{"formula": "amorphous Ge–Se–S (17 at.% Ge, 55 at.% Se and 28 at.% S)", "xc": "r²SCAN with HSE06's shift", "remark": "a learned potential made the glass; this method failed a lab check: Tauc gap, between like materials", "calculated Tauc band gap [eV]": 1.89}
{"formula": "amorphous Ge35As15Sb5Te45", "xc": "r²SCAN with HSE06's shift", "remark": "a learned potential made the glass", "RI at 1550 nm": 4.512}
{"formula": "amorphous Ge–Si–Te–Se (33 at.% Ge, 17 at.% Si, 20 at.% Te and 30 at.% Se)", "xc": "r²SCAN with HSE06's shift", "remark": "a learned potential made the glass; this method failed a lab check: Tauc gap, between like materials", "calculated Tauc band gap [eV]": 0.883}
{"formula": "amorphous Si–C–O (12 at.% Si, 79 at.% C and 9 at.% O, 2.678 g/cm3)", "xc": "r²SCAN+rVV10", "remark": "a learned potential made the glass", "Young's modulus of elasticity [GPa]": 309, "mean coordination number": 3.26, "average bond distance [Å]": 1.567, "formation energy per atom (E_form) [eV atom⁻¹]": 0.103, "hydrostatic stress (compression positive) [GPa]": 3.8}
{"formula": "amorphous TaAlLaOx (Ta:Al:La = 37:35:28)", "xc": "HSE06", "remark": "a learned potential made the glass", "calculated band gap E_g including band-tail states [eV]": 5.08}
{"formula": "amorphous Zn68W20Hf12 oxide", "xc": "r²SCAN+rVV10", "remark": "a learned potential made the glass", "mass density [g cm⁻³]": 6.570, "Young's modulus of elasticity [GPa]": 84.2, "mean cation coordination number": 4.73, "average bond distance [Å]": 1.976, "formation energy per atom (E_form) [eV atom⁻¹]": -2.10}
{"formula": "amorphous Ge37Se63", "xc": "r2SCAN", "remark": "a learned potential made the glass", "zero-frequency dielectric constant": 11.0}
{"formula": "amorphous As–Te–Se–S (17 at.% As, 23 at.% Te, 40 at.% Se and 20 at.% S)", "xc": "r²SCAN+rVV10", "remark": "a learned potential made the glass", "mass density [g cm⁻³]": 4.401, "Young's modulus of elasticity [GPa]": 15.1, "mean coordination number": 2.20, "average bond distance [Å]": 2.447, "formation energy per atom (E_form) [eV atom⁻¹]": 0.0481}
{"formula": "amorphous As–Te–Se (10 at.% As, 37 at.% Te and 53 at.% Se)", "xc": "r²SCAN+rVV10", "remark": "a learned potential made the glass", "mass density [g cm⁻³]": 4.966, "Young's modulus of elasticity [GPa]": 16.4, "mean coordination number": 2.21, "average bond distance [Å]": 2.564, "formation energy per atom (E_form) [eV atom⁻¹]": 0.0722}
{"formula": "amorphous BiPbTiOx (Bi:Pb:Ti = 70:20:10)", "xc": "r²SCAN with HSE06's shift", "remark": "a learned potential made the glass", "calculated Tauc band gap [eV]": 3.05, "RI at 633 nm": 2.312}
{"formula": "amorphous Ge–Te–Se (17 at.% Ge, 33 at.% Te and 50 at.% Se)", "xc": "r²SCAN+rVV10", "remark": "a learned potential made the glass", "mass density [g cm⁻³]": 4.792, "Young's modulus of elasticity [GPa]": 17.0, "mean coordination number": 2.41, "average bond distance [Å]": 2.509, "formation energy per atom (E_form) [eV atom⁻¹]": -0.0512}
{"formula": "amorphous Zn51Al20Si19Sn10 oxide", "xc": "r2SCAN", "remark": "a learned potential made the glass", "zero-frequency dielectric constant": 9.28}